Calculated properties

crystal; symmetry; system; functional; result
MgMoF6; C2/m; O substituting for F (site 1 of 2), 1 in 24; rVV10; substitutional energy 0.21 eV
hexagonal Sc3RuAl3Sn2; P-62m; lutetium replacing scandium, substitution level 1/9; PBEsol; DOS within ~0.4 eV of E_F 0.357 states/eV per atom